Computed values

According to rVV10, Sb2Te5 in C2/m, No. 12 has a unit cell dimension a of 15.16 Å, a b-axis lattice constant of 4.260 Å, a lattice parameter c of 9.079 Å, a ρ_calc of 5.657 g/cc, a mean nearest-neighbor separation of 2.979 Å and a β angle of the conventional unit cell of 118.0 deg.
According to PET-OMAD-S (machine-learned potential), ordered Ba0.5Sr0.5ZnSn in P-3m1, No. 164 has a cell volume per atom of 28.7 Å^3/atom.
At the rMS-RPBEl level, a SrAu2Sn2(100) slab in P4/nmm, No. 129 (9.3 Å film) shows a work function φ of 3.71 eV.
According to DFT-PBEsol, chlorine at the oxygen position (Cl(O)) (next to 3 V) in CaV2O5 in P21/m, No. 11 (1 in 20) (remark: doubtful: it relaxed to a cell whose proportions differ from the given one's by over 8%) has a net spin magnetization integrated over the cell of 1 Bohr magnetons and a maximum site-projected spin moment of 0.864 Bohr magnetons.
At the DFT-r2SCAN level, titanium at the yttrium position (Ti(Y)) in Y2Pt9Sb in P4/mmm, No. 123 (1 in 4) shows an average DOS within approximately ±0.4 eV of the Fermi level of 0.437 states/eV per atom.
According to DFT-PBEsol, Pt substituting for B (site 2 of 4) in B3Si in Imma (1 in 24) has a substitutional energy of 3.68 eV.
At the OFR2 level, a neutral nitrogen vacancy defect (Vac(N)) (site 7 of 8) in ordered In0.375Ga0.125Al0.5N in P3m1, No. 156 (48-atom cell, from the pure elements) (remark: doubtful: it includes the strain energy of another functional's geometry) shows a formation enthalpy of 1.85 eV.
At the r2SCAN+SOC level, a Hf2NbC3(10-10) slab in P-3m1, No. 164 (5.6 Å film) shows a work function φ of 3.67 eV.
According to DFT-HSE06, zinc at the thallium position (Zn(Tl)) in NaTl2AlF6 in Fm-3m, No. 225 (1 in 8) has a unit cell dimension a of 8.411 Å and a relative change in volume per atom of -0.194 %.
At the r2SCAN+rVV10 level, antimony at the magnesium position (Sb(Mg)) in akimotoite (magnesium metasilicate) (1 in 14) shows a net spin magnetization integrated over the cell of 1 Bohr magnetons and a maximum site-projected spin moment of 0.214 Bohr magnetons.
According to DFT-PBEsol, HfTiN in P3m1, No. 156 has an elastic stiffness coefficient c44 of 17.28 GPa.
According to HSEsol, a Sc2TiZn3(110) slab in P4/mmm, No. 123 (6.9 Å film) (remark: doubtful: it includes the strain energy of another functional's geometry) has a surface energy of 1.69 J m⁻².
At the r2SCAN+rVV10+SOC level, a Pd4AuZn5(110) slab in P4/mmm, No. 123 (8.1 Å film) (remark: doubtful) shows an average DOS within approximately ±0.2 eV of the Fermi level of 0.406 states/eV per atom.
At the DFT-r2SCAN level, an ordered AlP0.8Sb0.2(100) slab in I-4, No. 82 (8.8 Å film) shows an electron affinity of 4.49 eV.
According to DFT-r2SCAN, a neutral boron vacancy defect (Vac(B)) (4-fold site) in IrB3 in P-6m2, No. 187 (72-atom cell) has an average DOS within approximately ±0.4 eV of the Fermi level of 0.416 states/eV per atom.
According to PET-OMat-S (machine-learned potential), AlGaGe4Sb2 in I-4 has a formation energy from the elements of 0.03 eV atom⁻¹.
At the r2SCAN+D3(BJ) level, Mo3IrPt2 in P2/m, No. 10 shows a cell volume per atom of 14.8 Å^3/atom.
According to PET-MAD-S 1.6 (machine-learned potential), Bi substituting for Te (site 2 of 2) in Pb4SnSe2Te3 in C2/m (1 in 9) has a substitutional energy of 1.27 eV.
At the DFT-HSE06 level, BaSrUNiO6 in F-43m, No. 216 shows a net spin moment of 0.20 μ_B/atom.
According to DFT-r2SCAN, a Sc5ZrRu6(001) slab in Immm, No. 71 (20.2 Å film) has a mean nearest-neighbor separation of 2.737 Å, a slab thickness d between the centres of the outermost atoms of 18.08 Å and a shortest interatomic contact of 2.697 Å.
According to PET-OMat-S (machine-learned potential), MnFe2PtPd2 in P-1, No. 2 has a cell volume per atom of 14.3 Å^3/atom.
At the DFT-r2SCAN level, a neutral zinc vacancy defect (Vac(Zn)) in BaCaZnTe3 in Cmcm, No. 63 (36-atom cell) (remark: doubtful: the moment doesn't fit the electron count, so bands are partly filled on this k-mesh) shows a net spin magnetization integrated over the cell of 1.354 Bohr magnetons and a maximum site-projected spin moment of 0.380 Bohr magnetons.
According to BLYP, a La3ZnIn2(110) slab in P4/mmm, No. 123 (10.6 Å film) has a computed VBM–CBM gap of 0.00 eV.
According to DFT-r2SCAN, a Li2SrAg2P2(10-11) slab in R-3m, No. 166 (3.7 Å film) has a mean nearest-neighbor separation of 2.472 Å, a slab thickness d between the centres of the outermost atoms of 4.077 Å and a shortest interatomic contact of 2.318 Å.
At the DFT-PBEsol level, molybdenum at the niobium position (Mo(Nb)) in Cr3Si-type Nb3Rh (1 in 24) shows a substitutional energy of 0.35 eV.
At the r2SCAN+D3(BJ) level, a sheet of Zr2Sn3S5Se5 in Cm, No. 8 (1 layer) shows an ionization energy of 6.34 eV.
At the DFT-r2SCAN level, a (11-20)-oriented surface of calcium zinc oxysulfide (CaZnOS) in P63mc, No. 186 (9.3 Å film) shows an electron affinity of 1.99 eV.
At the DFT-r2SCAN level, Sc3Ag2RhGe3 in Amm2 shows a cell volume per atom of 17.7 Å^3/atom.
At the DFT-HSE06 level, the neutral germanium self-interstitial (Ge(i)) in GeSi3C3Sn in P3m1, No. 156 (48-atom cell, from the pure elements) (remark: doubtful: it includes the strain energy of another functional's geometry) shows a formation enthalpy of 1.05 eV.
At the r2SCAN+D3(BJ)-ATM+SOC level, zinc at the gallium position (Zn(Ga)) in LaRh2GaGe in I4mm, No. 107 (1 in 5) shows a substitutional energy of 0.79 eV.
At the DFT-r2SCAN level, As substituting for Se (site 3 of 3) in Mg2CdSe3 in Cc (5.56% As) shows a unit cell dimension a of 7.402 Å, a b-axis lattice constant of 12.62 Å, a lattice parameter c of 7.421 Å, a mean dopant–neighbour distance over the 4 closest atoms of 2.634 Å and a relative change in volume per atom of 0.295 %.
At the PET-MAD-S 1.6 (machine-learned potential) level, CaRuAsF in P4/nmm shows a cell volume per atom of 16.7 Å^3/atom.